Computed values

| Formula | Method | Remark | Result |
|---|---|---|---|
| manganese adatom on silver (110) | transition-state theory on RPBE with r2SCAN+rVV10's prefactor | the same calculation in r2SCAN+rVV10 missed its lab check on barriers | hopping rate per path in the easiest direction at 25 °C 4.1e+09 s⁻¹; hopping rate per path in the easiest direction at 100 °C 1.4e+10 s⁻¹; hopping rate per path in the easiest direction at 250 °C 5.7e+10 s⁻¹ |
| isolated Cu adatom on Al(111) with 0.25 ML of Cu substituted into the surface layer | transition-state theory on PBEsol with r2SCAN+rVV10's prefactor | not checked against measurements; the adatom is partly embedded, or the surface buckles under it; the added element's arrangement is assumed | hopping rate per path in the easiest direction at 25 °C 0.00085 s⁻¹; hopping rate per path in the easiest direction at 100 °C 1.2 s⁻¹; hopping rate per path in the easiest direction at 250 °C 4900 s⁻¹; hopping rate per path in the easiest direction at 400 °C 480000 s⁻¹ |
| a single Ta adatom on Au(111) under 1.5% of biaxial compression | transition-state theory on r2SCAN+rVV10 | not checked against measurements; the adatom is metastable, as it's lower once it enters or rearranges the surface; the prefactor is assumed, and may be tenfold off; only a scale, as the barrier is under 3 kT | hopping rate per path in the easiest direction at 25 °C 9.2e+11 s⁻¹; hopping rate per path in the easiest direction at 100 °C 1.7e+12 s⁻¹; hopping rate per path in the easiest direction at 250 °C 3.7e+12 s⁻¹; hopping rate per path in the easiest direction at 400 °C 6e+12 s⁻¹ |
| a single W adatom on Cu(111) with Mg in a quarter of its top layer | transition-state theory on PBEsol with r2SCAN+rVV10's prefactor | not checked against measurements; functionals disagree on its spin; the added element's arrangement is assumed | hopping rate per path in the easiest direction at 25 °C 0.00027 s⁻¹; hopping rate per path in the easiest direction at 100 °C 0.43 s⁻¹; hopping rate per path in the easiest direction at 250 °C 2000 s⁻¹; hopping rate per path in the easiest direction at 400 °C 210000 s⁻¹ |
| phosphorus adatom on tungsten (211) | transition-state theory on r2SCAN+rVV10 with PBEsol's prefactor | this method missed its lab check on barriers; the program warned about an electronic state; the slab's magnetism may be an artefact | hopping rate per path in the easiest direction at 25 °C 65 s⁻¹; hopping rate per path in the easiest direction at 100 °C 10000 s⁻¹; hopping rate per path in the easiest direction at 250 °C 3.4e+06 s⁻¹; hopping rate per path in the easiest direction at 400 °C 8.6e+07 s⁻¹ |
| single manganese adatom on platinum (111) subjected to 1.5% in-plane biaxial compression | transition-state theory on RPBE with r2SCAN+rVV10's prefactor | not checked against measurements; only a scale, as the barrier is under 3 kT | hopping rate per path in the easiest direction at 400 °C 2.4e+11 s⁻¹ |